[hybrid DFT (HSE06)] Ga3Al2P2Sb3 (R3m) (remark: without LO-TO splitting): highest-frequency Γ mode without LO–TO splitting = 390 1/cm
[DFT (PBEsol)] MgBeZnSe3 (P3m1), +2.4% shear strain between [1-100] and [0001] (remark: without LO-TO splitting): highest-frequency Γ mode without LO–TO splitting = 516 1/cm
[hybrid DFT (HSE06)] PbSi4C4Sn (P3m1), on the lattice of GeSi4C4Sn (remark: without LO-TO splitting): highest-frequency Γ mode without LO–TO splitting = 936 1/cm
[DFT (PBEsol)] Mg5ZnO6 (No. 123), +3% biaxial strain in the (001) plane (remark: without LO-TO splitting): highest-frequency Γ mode without LO–TO splitting = 670 1/cm